Simulation summary

When O at the Σ11 (332)[1-10] STGB in bcc Mo (1 solute atom per 0.93 nm²) is calculated with DFT-PBEsol (remark: the same calculation in r2SCAN missed its lab check), the solute binding energy at the most stable site relative to an interstitial site in bulk Mo, negative if bound is -2.56 eV.